Calculated properties

- rhombohedral Mg$_{3}$WO$_{6}$ [R-3, No. 148]: r²SCAN vibrational contribution to the free energy at 50 K 72 meV per atom, vibrational contribution to the free energy at 100 K 71 meV per atom, vibrational contribution to the free energy at 200 K 63 meV per atom, vibrational contribution to the free energy at 298 K 49 meV per atom, vibrational contribution to the free energy at 600 K -29 meV per atom, vibrational contribution to the free energy at 1000 K -187 meV per atom
- rhombohedral NiTi$_{3}$S$_{6}$ [R-3, No. 148]: r²SCAN vibrational contribution to the free energy at 50 K 43 meV per atom, vibrational contribution to the free energy at 100 K 41 meV per atom, vibrational contribution to the free energy at 200 K 29 meV per atom, vibrational contribution to the free energy at 298 K 7 meV per atom, vibrational contribution to the free energy at 600 K -101 meV per atom, vibrational contribution to the free energy at 1000 K -302 meV per atom
- orthorhombic La$_{3}$ScO$_{6}$ [Cmc2$_{1}$, No. 36]: r²SCAN vibrational contribution to the free energy at 50 K 53 meV per atom, vibrational contribution to the free energy at 100 K 51 meV per atom, vibrational contribution to the free energy at 200 K 39 meV per atom, vibrational contribution to the free energy at 298 K 18 meV per atom, vibrational contribution to the free energy at 600 K -83 meV per atom, vibrational contribution to the free energy at 1000 K -275 meV per atom
- brookite TiO2 [Pbca]: r²SCAN vibrational contribution to the free energy at 50 K 73 meV per atom, vibrational contribution to the free energy at 100 K 72 meV per atom, vibrational contribution to the free energy at 200 K 65 meV per atom, vibrational contribution to the free energy at 298 K 52 meV per atom, vibrational contribution to the free energy at 600 K -23 meV per atom, vibrational contribution to the free energy at 1000 K -178 meV per atom
- monoclinic CuZn(SO$_{4}$)$_{2}$ [P2$_{1}$/c, No. 14]: r²SCAN vibrational contribution to the free energy at 50 K 91 meV per atom, vibrational contribution to the free energy at 100 K 90 meV per atom, vibrational contribution to the free energy at 200 K 81 meV per atom, vibrational contribution to the free energy at 298 K 66 meV per atom, vibrational contribution to the free energy at 600 K -11 meV per atom, vibrational contribution to the free energy at 1000 K -164 meV per atom
- trigonal Mg$_{2}$In$_{2}$Se$_{5}$ [P-3m1, No. 164]: r²SCAN+rVV10 vibrational contribution to the free energy at 50 K 27 meV per atom, vibrational contribution to the free energy at 100 K 22 meV per atom, vibrational contribution to the free energy at 200 K -1 meV per atom, vibrational contribution to the free energy at 298 K -35 meV per atom, vibrational contribution to the free energy at 600 K -182 meV per atom, vibrational contribution to the free energy at 1000 K -436 meV per atom
- orthorhombic ScWO$_{4}$ [Cmmm, No. 65]: r²SCAN+U vibrational contribution to the free energy at 50 K 70 meV per atom, vibrational contribution to the free energy at 100 K 69 meV per atom, vibrational contribution to the free energy at 200 K 61 meV per atom, vibrational contribution to the free energy at 298 K 46 meV per atom, vibrational contribution to the free energy at 600 K -35 meV per atom, vibrational contribution to the free energy at 1000 K -198 meV per atom
- monoclinic Ca$_{8}$Bi$_{3}$Sb$_{3}$ [C2, No. 5]: r²SCAN+rVV10 vibrational contribution to the free energy at 50 K 21 meV per atom, vibrational contribution to the free energy at 100 K 15 meV per atom, vibrational contribution to the free energy at 200 K -12 meV per atom, vibrational contribution to the free energy at 298 K -50 meV per atom, vibrational contribution to the free energy at 600 K -211 meV per atom, vibrational contribution to the free energy at 1000 K -485 meV per atom